First-principles data

At the DFT (r2SCAN) level, lead zirconate (P21/m) shows a mean distance from Zr to its 5 nearest neighbours of 2.123 Å.
According to DFT (r2SCAN), HfZrTaNbGe2 (C2/c) has a mean distance from Zr to its 5 nearest neighbours of 2.799 Å and a mean distance from Hf to its 5 nearest neighbours of 2.796 Å.
According to DFT (r2SCAN), Zr3NbTi4Ge4 (Amm2) has a mean distance from Zr to its 5 nearest neighbours of 2.774 Å.